Calculated properties

formula & theory & remark & result \\
\hline
dissociation of adsorbed SiCl$_{3}$F into adsorbed SiCl$_{3}$ and adsorbed F on the Si-terminated (021) surface of ZrSi$_{2}$ (c < a < b setting) & rev-vdW-DF2 & a lower path, on which other bonds change too, may exist; DFT didn't follow the whole path & breaking F-Si bond distance at the TS 2.07 Å; magnitude of the TS imaginary frequency with the slab atoms held fixed 111 1/cm; transition-state net Bader charge of the adsorbate -0.92 e; ZPE correction to E$_{a}$,fwd -0.05 eV \\
the reaction SiF* + H* → HF* + Si* on Rh(100) & rev-vdW-DF2 & - & breaking F-Si bond distance at the TS 1.99 Å; F-H bond length in the transition state (forming bond) 1.11 Å; magnitude of the TS imaginary frequency with the slab atoms held fixed 658 1/cm; transition-state net Bader charge of the adsorbate 0.86 e; ZPE correction to E$_{a}$,fwd -0.04 eV \\